Computed values

CuNi₂Co₇ in P3m1, #156 (-1.2% uniaxial strain along [0001]) was studied in DFT-r2SCAN, where its net spin moment equals 1.39 Bohr magnetons per atom.
NbTa₂N₃ in P6̄, #174 (-0.75% biaxial strain in the (0001) plane) was studied in PET-OMat-S (machine-learned potential), where its strain energy equals 2.691 meV per atom and its ⟨σ_∥⟩ (tension positive) equals -4.944 GPa.
Within DFT-r2SCAN, PbRhHf in Pnma, #62 (+0.75% uniaxial strain along [100]) is found to have an a of 6.998 Å, a unit-cell edge length b of 4.259 Å, a unit cell dimension c of 8.163 Å, a calculated density of 13.34 g/cm³, a mean nearest-neighbour distance of 2.748 Å and a smallest first-neighbour distance of hafnium of 2.724 Å.
PbSn₈ in I4/mmm, #139 was studied in SevenNet-l3i5 (machine-learned potential), where its elastic modulus C11 equals 47.88 GPa, its elastic modulus C12 equals 43.33 GPa, its elastic modulus C13 equals 45.47 GPa, its elastic modulus C33 equals 49.21 GPa and its elastic modulus C44 equals 3.73 GPa.